Computed values

Q: What does DFT (PBE) give for delafossite AgScO2?
A: The computed min. direct gap is 2.829 eV.

Q: What does HSE06@PBE give for a nanosheet of InSbSeTe2?
A: The computed min. direct gap is 1.405 eV.

Q: What does HSEsol give for Cs2TiF6 (P-3m1)?
A: The computed min. direct gap is 6.933 eV.

Q: What does GW (G₀W₀@LDA) give for B1 AgBr (ε_biax = -1% in the (111) plane)?
A: The computed min. direct gap is 3.891 eV.
Experiment gives unstrained AgBr (phase not stated) a smallest direct gap of 4.44 eV (4.2 K, exciton peak plus binding energy, optical absorption).